Computed values

Calculations on Pb2STe (space group R3m, no. 160) (-0.5% biaxial strain in the (0001) plane) with r²SCAN yield a calculated E_g of 0.8 eV.